Formula & Symmetry & System & Method & Remark & Result \\
\hline
TiSi₂ & No. 70 & vanadium atoms randomly occupying titanium lattice sites, concentration 36% on the titanium sublattice, 11.9 per 100 sites overall & r²SCAN on PBEsol geometries & - & electronic density of states at the Fermi energy, N(E_F) 0.22 states/(eV atom) \\
quartz (SiO₂) & No. 154 & Mg–Cu complex (Mg(Si)–Cuᵢ), defect charge +2, electron spin 3/2, point symmetry ~C1 & DD-PBE0 on HSE06 geometries & - & net spin magnetization summed over all Cu sites 0.84 electrons; net spin magnetization summed over all Mg sites 0.00 electrons; net spin magnetization summed over all O sites 2.18 electrons; net spin magnetization summed over all Si sites -0.02 electrons \\
gaseous Hf(NMe2)2(NSi2H6) & - & name: bis(dimethylamido)(disilylamido)hafnium & ωB97M-V//ωB97X-D3(BJ) & not checked against measurements & adiabatic ionization energy (AIE) including structural rearrangement of the cation 5.00 eV \\
wurtzite AlN & - & Si–N complex (Si(Al)–Nᵢ), charge +1, spin 1/2, about Cs symmetry, nucleus: Si with 4 N at 1.70 to 1.76 Å, part of the defect, 1.7 Å from the atom with the most spin & r²SCAN on HSE06 geometries & - & integrated spin magnetization in the atom's Voronoi volume 0.012 electrons \\
H-covered Si(100)-p(2×1) with all dimers doubly occupied (one H per dimer Si) & - & O atom (in C4H10O2Sb; bonded to C and Sb; one of 2 alike) of the adsorbed product of the step Si-H* + Sb(OEt)3 → Si-Sb(OEt)2* + EtOH, coverage = 0.85/nm2 & r²SCAN ΔSCF on r²SCAN+rVV10 geometries & not checked against measurements; the product may have lower forms & initial-state part of the O 1s shift (relative to O bonded to C and Sb in gaseous Sb(OEt)3) 0.28 eV \\
Ru(10-10) with 1.1 Cl per nm² on its terrace & - & etch step *RuO2 + *Cl → RuO2Cl(g) (the Ru is an adatom, and takes Cl from the terrace), 0.92 nm² cell & RPBE//r²SCAN+rVV10 & not checked against measurements; its electronic state is in doubt; r2SCAN+rVV10's magnetism here may be an artefact; the open-shell product is less sure & overall barrier including desorption (largest rise from any state to a later one) 5.20 eV \\
bare monoclinic HfO2(-111) & - & reaction AlCl3 → AlCl2* + Cl* (dissociative adsorption), 1.31 nm² cell & RPBE//r²SCAN+rVV10 & not checked against measurements & binding energy of the reactant to the surface (negative if bound) -2.03 eV; final-state energy referenced to the separated reactants -1.57 eV \\
the gas-phase protolysis AlH(CH3)2 + H2 → AlH2(CH3) + CH4 & - & - & ωB97X-D3(BJ) & - & length of the reacting Al–C bond in the first reactant 1.95 Å; Mayer bond order of the first reactant's reacting aluminum–carbon bond 1.06; net charge on the Al atom in reactant 1 by Hirshfeld partitioning 0.55 e; second-reactant H-H bond length for the bond that reacts 0.76 Å; MBO(H–H) for the reacting bond in the second reactant 1.00 \\
P21/c ZrO₂ with 6.25% of the cations replaced by Sr and 12.5% by Nb & - & zero stress, one Zr₂₆Nb₄Sr₂O₆₄ special quasirandom structure (SQS) & DFT (PBEsol) & not checked against measurements & energy above the polar orthorhombic phase (Pca2_1) -59.8 meV per formula unit \\
interstitial H near the interface of amorphous Al2O3 on β-Ga2O3(-201) & - & 4.3 Å into the β-Ga2O3 from interface 1, bonded to 1 O at charge +1, bonded to 2 Ga at charge -1 & TASK & one site in one model; the same calculation in HSE06 missed its lab check & E(+1/-1) − E_V(β-Ga₂O₃) 3.78 eV \\
C & No. 227 & S–vacancy complex (S(C)–v(C)), spin-polarized, total moment 0 μB at charge state 0 and 1 μB at charge state -1 & hybrid DFT (HSE06) & such barriers missed their lab check, and real ones can be far lower & nonradiative electron capture barrier in the Marcus approximation, charge state 0 before capture 2.44 eV \\
RuCp2 adsorbed on Al-terminated RuAl(100) precovered with 3.1 CH3CH(CH2)CH3 per nm² & - & 1.61 nm² cell & r²SCAN+rVV10//rev-vdW-DF2 & the same calculation in rev-vdW-DF2 missed its lab check on clean surfaces & adsorption energy, with more negative values meaning stronger binding -0.72 eV; change in adsorption energy relative to the clean surface (positive = weaker binding) -0.13 eV \\
gaseous In(OH)(Me-amd)2 & - & name: bis(N,N'-dimethylacetamidinato)(hydroxo)indium & binary-encounter-Bethe (BEB) theory on G0W0 levels//ωB97X-D3(BJ) & this method missed its lab check & peak total electron-impact ionisation cross-section 38.7 Å² \\
a-In–Ga–Zn–O with cation ratio In:Ga:Zn = 3:1:2 & - & O atom (bonded to 1 In, 1 Ga and 1 Zn; to 1 In, 1 Ga and 2 Zn without the defect; 2.60 Å from the defect) at an O vacancy (charge 0; the missing O was bonded to 3 In; nearest metals In at 1.9 Å, In at 1.9 Å, In at 2.3 Å, Zn at 3.5 Å and Zn at 3.5 Å) & HSE06 on r²SCAN geometries & such values missed their lab check; a learned potential made the glass & nuclear quadrupole coupling constant C_Q of ¹⁷O 5.28 MHz \\
Rh(hfac)(CO)₂/N₂H₄ thermal ALD process for Rh on Rh(211) & - & doses: 10 Pa for 2 s then 100 Pa for 10 s, with 5 s purges, hfac: hexafluoroacetylacetonate & a mean-field microkinetic model on RPBE//rev-vdW-DF2 (worse than guessing on published processes) & this model missed its lab check; every site acts as a step edge in the model; the precursor already loosens a ligand as it lands; the model has no sink for the precursor's carbon, so any that stays limits growth; self-limited growth & net Rh growth per cycle at 300 °C 2.3 atoms/nm²; net Rh growth per cycle at 400 °C 2.0 atoms/nm² \\
β-Ga₂O₃ & No. 12 & Hg-for-Ga substitution, charge 0, spin 1/2, on the Ga site with 6 O at a mean 2.00 Å, about C1 symmetry, nucleus: Ga with 6 O at 1.92 to 2.10 Å, 3.19 Å from the atom with the most spin & r²SCAN on HSE06 geometries & - & ⁶⁹Ga quadrupolar coupling constant C_Q 13.6 MHz; integrated spin magnetization in the atom's Voronoi volume -0.003 electrons \\